Simulation summary

Compound; Case; Theory; Remark; Si 2p3/2 core-level binding energy (CLBE, from the surface's pre-adsorption vacuum level, aligned to one measured peak) [eV]
clean m-HfO₂(001); Si atom (bonded to 4 F, and to O of the surface) of intact adsorbed SiF4, coverage 0.95 × 10¹⁴ cm⁻²; HSE06 ΔSCF on r2SCAN+rVV10 geometries; "its lab check passed, but had no case like this; the surface is metastable, as it has a lower form; at best metastable, as a reacted form is lower; a bond of the surface opens"; 110.23
AlN(0001), with three F for every four top Al atoms; Si atom (bonded to 3 C and N) of intact adsorbed SiMe3(NMe2), coverage 1.00 per nm²; PBEsol ΔSCF on r2SCAN+rVV10 geometries; "its lab check passed, but had no case like this; the slab has an unscreened polarization field; the slab's own field lowers the top's lines by roughly 0.55 eV against the substrate's; a bond of the surface opens"; 106.84